Simulation summary

Compound; Space group; Case; Theory; Remark; Fermi level above the bulk VBM at which the defect at the core changes between charge states 0 and -1 [eV]; (+1/0) transition level above the bulk valence band maximum for the defect in bulk material [eV]
GaAs (gallium(III) arsenide); F-43m; C_Ga at the Ga core of the perfect 60° dislocation, Burgers vector 1/2⟨110⟩, line along ⟨110⟩, glide plane (111), core structure: glide set, with a 5/7 ring and a single period, one defect per 16.0 Å of line; r²SCAN; not checked against measurements; 0.56; 0.85